When LaCo2PN in Cmcm is calculated with r2SCAN, the real part ε_1 of the complex permittivity for 633 nm light is 0.61 and the imaginary part of the dielectric constant at a wavelength of 633 nm is 13.
We ran r²SCAN+rVV10 shifted to the HSE06 gap on Na7Al2Sb5 in P21/m and found that its refractive index at 14° from [001] at a wavelength of 589 nm is 3.60, its refractive index for 589 nm light polarised at an angle of 14° to the a-axis is 3.75 and its n_b(589 nm) is 3.99.
When IrGeP in Pmn21 is calculated with HSE06, the calculated band gap E_g is 0.48 eV.
When Ti2Pd3Au3 in R32 is calculated with r2SCAN, the DOS(E_F) (with SOC) is 0.41 per eV per atom.
When Ti4ZnGa3 in Fmmm is calculated with r2SCAN, the mean Bader atomic volume of titanium is 12.0 Å^3, the mean Bader atomic volume of zinc is 17.3 Å^3 and the mean Bader atomic volume of gallium is 19.2 Å^3.
When Y3Ni4Ga2 in C2/m is calculated with r2SCAN, the unscreened Drude plasma frequency ħω_p is 3.54 eV, the minimum Drude plasma frequency over polarization directions is 2.65 eV, the energy of the lowest plasmon mode is 13.87 eV, the −Re(ε)/Im(ε) at a wavelength of 633 nm is 0.17, the absorptance averaged over the solar spectrum in the opaque limit is 39 % and the VLT (10 nm film) is 28 %.
We ran r2SCAN on La2In3Sn3 in Pmmm and found that its V/N is 27.4 Å3/atom.
We ran r2SCAN on SrLaPd4In2 in P-6m2 and found that its elastic constant C11 is 130 GPa, its elastic constant C12 is 65.6 GPa, its elastic constant C13 is 37.2 GPa, its elastic constant C33 is 73.7 GPa and its elastic constant C44 is 23.6 GPa.